We ran r2SCAN+rVV10 on 2H-MoTe2 (under biaxial strain of -0.75% in the (11-20) plane) (remark: doubtful) and found that its electron effective mass is 0.50 m_0.
When Pt2TaS4Te2 (C2/m) (under biaxial strain of +3% in the (001) plane) is calculated with r2SCAN meta-GGA, the density of electronic states g(E) within roughly 0.2 eV on either side of the Fermi level is 0.507 states/eV per atom, the ΔE vs. the undeformed cell is 17.26 meV per atom and the average in-plane normal stress (+ tensile, − compressive) is 3.921 GPa.
We ran HSE06+BSE on COTe (R3m) (uniaxially strained by +1% along [11-20]) and found that its binding energy E_bind of the lowest momentum-direct exciton is 2.825 eV and its first bright exciton energy E_X is 3.313 eV.
When YGa2ScN4 (Pmm2) is calculated with WC, the atomic volume is 13.8 Å³ per atom.